We ran PW91 on the Si2CGe(11-20) surface (R3m, No. 160) (8.8-Å-thick slab) and found that its density of states within about 0.2 eV of the Fermi energy is 0.265 states/eV per atom.
In the lab, InN (wurtzite, P63mc) shows a band gap of 0.7 eV (298 K, approximate). When B1 indium nitride is calculated with PBE+D3 (remark: doubtful: the gap is so narrow that the bands may be crossed or inverted), the calculated lowest direct bandgap is 0.869 eV.